Compound  Space group  Theory  Threshold energy for direct absorption of 1 per micrometer [eV]  Computed onset energy in excess of the band gap Eg [eV]  Threshold energy for direct absorption of 10 per micrometer [eV]  Direct absorption coefficient at 589 nm [per μm]  η_max of an ideal 0.5 μm thick solar cell (direct transitions only) [%]
Cl6 Np1 Y1  C2, #5  r2SCAN+rVV10 shifted to the HSE06 gap  3.72  0.13  4.64  0.00  0.5
CsLiSeO3·2H2O  Cm  r2SCAN shifted to the HSE06 gap  6.28  0.36  6.40  0.00  0.0